First-principles data

Q: What does HSE06 give for anatase (TiO2) (-1.5% [100] uniaxial strain, lateral dimensions fixed) (remark: doubtful: two programs disagree under PBEsol)?
A: The 589 nm reflectivity is 14.93 % and the extinction coefficient k at 193 nm is 1.201.

Task: estimate the revTPSS result for Hf2VIn (space group P4/mmm).
Answer: 589 nm reflectivity 51.23 %, index of refraction at 589 nm 4.340, extinction coefficient k at 589 nm 2.660, index of refraction at 193 nm 1.125 and extinction coefficient k at 193 nm 2.050

Q: What does v2-sregTM give for Al8Ni2PtIrW4 (space group Fmm2)?
A: The 589 nm reflectivity is 55.49 %, the index of refraction at 589 nm is 3.241, the index of refraction at 193 nm is 1.964 and the extinction coefficient k at 193 nm is 2.254.

Task: estimate the PBEsol result for CuSbSn (space group R-3m).
Answer: 589 nm reflectivity 85.27 %, index of refraction at 589 nm 1.068, extinction coefficient k at 589 nm 4.973, index of refraction at 193 nm 0.690 and extinction coefficient k at 193 nm 2.193

Q: What does OFR2 give for GaAl2Pd3Zr3 (space group Ama2)?
A: The 589 nm reflectivity is 59.27 %, the index of refraction at 589 nm is 3.518, the extinction coefficient k at 589 nm is 3.760, the index of refraction at 193 nm is 1.431 and the extinction coefficient k at 193 nm is 2.021.

Q: What does r2SCAN-L give for Mo4W5Ta (space group P4/mmm) (under biaxial strain of +3% in the (001) plane, other dimensions fixed)?
A: The 589 nm reflectivity is 57.12 %, the index of refraction at 589 nm is 3.822, the extinction coefficient k at 589 nm is 3.522, the index of refraction at 193 nm is 0.909 and the extinction coefficient k at 193 nm is 2.885.

Q: What does PBEsol give for Ni3Pt2B2 (space group C2/m) (at p = 3 GPa)?
A: The 589 nm reflectivity is 59.93 %, the index of refraction at 589 nm is 2.541, the extinction coefficient k at 589 nm is 3.582, the index of refraction at 193 nm is 1.945 and the extinction coefficient k at 193 nm is 1.689.

Q: What does PBEsol give for CaNbVO6 (space group Cm) (remark: doubtful: two programs disagree under PBEsol)?
A: The 589 nm reflectivity is 20.05 % and the extinction coefficient k at 193 nm is 1.390.

Q: What does LDA give for SnPb3Se4 (space group I4/mmm)?
A: The 589 nm reflectivity is 61.62 %, the index of refraction at 589 nm is 5.897, the extinction coefficient k at 589 nm is 3.727, the index of refraction at 193 nm is 1.029 and the extinction coefficient k at 193 nm is 1.436.

Task: estimate the LDA result for Mo3V (space group Fm-3m) (at p = 7.5 GPa).
Answer: 589 nm reflectivity 62.07 %, index of refraction at 589 nm 4.014, extinction coefficient k at 589 nm 4.146, index of refraction at 193 nm 0.739 and extinction coefficient k at 193 nm 3.107

Q: What does PBEsol give for Ga2HgCoSr (space group P4/mmm)?
A: The 589 nm reflectivity is 56.26 %, the index of refraction at 589 nm is 4.017, the extinction coefficient k at 589 nm is 3.401, the index of refraction at 193 nm is 0.921 and the extinction coefficient k at 193 nm is 1.867.

Q: What does r²SCAN give for TaTiBa2O6 (space group Fm-3m)?
A: The 589 nm reflectivity is 5.383 %, the index of refraction at 589 nm is 1.594, the extinction coefficient k at 589 nm is 0.100, the index of refraction at 193 nm is 2.099 and the extinction coefficient k at 193 nm is 1.182.